First-principles data

gaseous Rh(O)H2⁻, singlet, anion of: dihydridooxorhodium by B2GP-PLYP-D3(BJ)//ωB97X-D3(BJ) → singlet–triplet electronic energy gap (ET − ES) 0.31 eV
gaseous LaH, name: lanthanum monohydride by PBE0-D3(BJ)//ωB97X-D3(BJ) → singlet–triplet electronic energy gap (ET − ES) 0.02 eV
gaseous MoCp2F2, name: bis(cyclopentadienyl)difluoromolybdenum by PBE0-D3(BJ)//ωB97X-D3(BJ) → singlet–triplet electronic energy gap (ET − ES) 0.42 eV
gaseous TaCl3(OMe)⁻, singlet, anion of: trichloro(methoxo)tantalum by ωB97M-V//ωB97X-D3(BJ) (remark: spin-contaminated) → singlet–triplet electronic energy gap (ET − ES) 0.24 eV
gaseous Zr(NH2)(NMe2)2⁻, singlet, anion of: amidobis(dimethylamido)zirconium by r2SCAN-D4//ωB97X-D3(BJ) → singlet–triplet electronic energy gap (ET − ES) 0.37 eV
gaseous SbFBr⁻, singlet, anion of: bromofluoroantimony by B2GP-PLYP-D3(BJ)//ωB97X-D3(BJ) (remark: a ground state's spin is unsure) → singlet–triplet electronic energy gap (ET − ES) 0.01 eV
gaseous LaBr2⁻, singlet, anion of: lanthanum dibromide by r2SCAN-D4//ωB97X-D3(BJ) → singlet–triplet electronic energy gap (ET − ES) 0.10 eV
gaseous Mo(C4H6)(CO), name: (butadiene)(carbonyl)molybdenum by B2GP-PLYP-D3(BJ)//ωB97X-D3(BJ) → singlet–triplet electronic energy gap (ET − ES) 0.41 eV
gaseous PtCl3⁺, singlet, cation of: platinum trichloride by PBE0-D3(BJ)//ωB97X-D3(BJ) → singlet–triplet electronic energy gap (ET − ES) 0.12 eV
gaseous ScI2⁻, singlet, anion of: scandium diiodide by r2SCAN-D4//ωB97X-D3(BJ) → singlet–triplet electronic energy gap (ET − ES) 0.01 eV
gaseous Zr(MeCp)Me(OMe)⁻, singlet, anion of: methoxo(methyl)(methylcyclopentadienyl)zirconium by ωB97M-V//ωB97X-D3(BJ) → singlet–triplet electronic energy gap (ET − ES) 0.16 eV
gaseous Fe(CO)2(NO)⁻, singlet, anion of: dicarbonyl(nitrosyl)iron by PBE0-D3(BJ)//ωB97X-D3(BJ) (remark: the triplet is spin-contaminated, so the true gap may differ much; a ground state's spin is unsure) → singlet–triplet electronic energy gap (ET − ES) 0.20 eV
gaseous IrOBr, name: bromooxoiridium by r2SCAN-D4//ωB97X-D3(BJ) → singlet–triplet electronic energy gap (ET − ES) 0.26 eV
gaseous Nb(NMe2)4⁻, singlet, anion of: tetrakis(dimethylamido)niobium by r2SCAN-D4//ωB97X-D3(BJ) (remark: a ground state's spin is unsure; the ion is at best metastable) → singlet–triplet electronic energy gap (ET − ES) 0.10 eV
gaseous Hf(MeCp)2Me⁻, singlet, anion of: methylbis(methylcyclopentadienyl)hafnium by B2GP-PLYP-D3(BJ)//ωB97X-D3(BJ) → singlet–triplet electronic energy gap (ET − ES) 0.37 eV
gaseous MoClBr4⁺, singlet, cation of: tetrabromochloromolybdenum by ωB97M-V//ωB97X-D3(BJ) (remark: a ground state's spin is unsure) → singlet–triplet electronic energy gap (ET − ES) 0.08 eV
gaseous YCp2⁻, singlet, anion of: bis(cyclopentadienyl)yttrium by PBE0-D3(BJ)//ωB97X-D3(BJ) → singlet–triplet electronic energy gap (ET − ES) 0.04 eV
gaseous WF3(OH), name: trifluoro(hydroxo)tungsten by B2GP-PLYP-D3(BJ)//ωB97X-D3(BJ) → singlet–triplet electronic energy gap (ET − ES) 0.53 eV
gaseous LaBr, name: lanthanum monobromide by PBE0-D3(BJ)//ωB97X-D3(BJ) (remark: a ground state's spin is unsure) → singlet–triplet electronic energy gap (ET − ES) -0.01 eV
gaseous HfI3⁻, singlet, anion of: hafnium triiodide by r2SCAN-D4//ωB97X-D3(BJ) (remark: a ground state's spin is unsure) → singlet–triplet electronic energy gap (ET − ES) 0.02 eV
gaseous RhMe2⁻, singlet, anion of: dimethylrhodium by B2GP-PLYP-D3(BJ)//ωB97X-D3(BJ) → singlet–triplet electronic energy gap (ET − ES) 0.62 eV
gaseous Ta(NtBu)⁺, singlet, cation of: (tert-butylimido)tantalum by B2GP-PLYP-D3(BJ)//ωB97X-D3(BJ) (remark: a ground state's spin is unsure) → singlet–triplet electronic energy gap (ET − ES) 0.09 eV
gaseous Se(vinyl)⁺, singlet, rearranged, cation of: vinylselenium by B2GP-PLYP-D3(BJ)//ωB97X-D3(BJ) (remark: a ground state's spin is unsure) → singlet–triplet electronic energy gap (ET − ES) 0.18 eV
gaseous Rh(CO)(CNMe)⁺, singlet, cation of: carbonyl(methyl isocyanide)rhodium by PBE0-D3(BJ)//ωB97X-D3(BJ) (remark: a ground state's spin is unsure) → singlet–triplet electronic energy gap (ET − ES) 0.04 eV
gaseous SiCp⁻, singlet, rearranged, anion of: (cyclopentadienyl)silicon by r2SCAN-D4//ωB97X-D3(BJ) (remark: a ground state's spin is unsure) → singlet–triplet electronic energy gap (ET − ES) -0.04 eV
gaseous Ir(C2H4)⁻, singlet, anion of: (ethylene)iridium by ωB97M-V//ωB97X-D3(BJ) (remark: a ground state's spin is unsure; spin-contaminated) → singlet–triplet electronic energy gap (ET − ES) 0.13 eV
gaseous ZrCl(OH)2⁻, singlet, anion of: chlorodihydroxozirconium by PBE0-D3(BJ)//ωB97X-D3(BJ) → singlet–triplet electronic energy gap (ET − ES) 0.40 eV
gaseous MnO3⁻, singlet, anion of: manganese trioxide by PBE0-D3(BJ)//ωB97X-D3(BJ) → singlet–triplet electronic energy gap (ET − ES) 0.10 eV
gaseous MoCp(OH)2⁺, singlet, cation of: (cyclopentadienyl)dihydroxomolybdenum by PBE0-D3(BJ)//ωB97X-D3(BJ) (remark: a ground state's spin is unsure) → singlet–triplet electronic energy gap (ET − ES) -0.01 eV
gaseous HfCp(NH2), name: amido(cyclopentadienyl)hafnium by B2GP-PLYP-D3(BJ)//ωB97X-D3(BJ) → singlet–triplet electronic energy gap (ET − ES) 0.19 eV
gaseous Hf(SH)⁺, singlet, cation of: (sulfanyl)hafnium by ωB97M-V//ωB97X-D3(BJ) (remark: spin-contaminated) → singlet–triplet electronic energy gap (ET − ES) 0.40 eV
gaseous IrOF3, name: trifluorooxoiridium by B2GP-PLYP-D3(BJ)//ωB97X-D3(BJ) → singlet–triplet electronic energy gap (ET − ES) 0.36 eV